Computed values

When rhombohedral Ag1 La1 Se2 (R-3m, no. 166) is calculated with r2SCAN+rVV10, the selenium electric field gradient (Vzz) is -3.88 ×10²¹ V/m² and the selenium electric field gradient (EFG) asymmetry parameter is 0.00.
We ran DFT-r2SCAN on monoclinic Ga3 La5 (C2/m, no. 12) and found that its net spin moment is 0.00 μ_B/atom.
We ran DFT-r2SCAN on tetragonal Ir2 Sn2 Sr1 (P4/nmm, no. 129) and found that its PDOS(EF) of strontium 4d orbitals per eV per atom of Sr is 0.37, its PDOS(EF) of iridium 5d orbitals per eV per atom of Ir is 0.45, its PDOS(EF) of tin 5s orbitals per eV per atom of Sn is 0.053 and its PDOS(EF) of tin 5p orbitals per eV per atom of Sn is 0.37.
When monoclinic C5H7N2O3PZn (P2_1/c, no. 14) is calculated with r2SCAN+rVV10, the bulk modulus B is 19 GPa.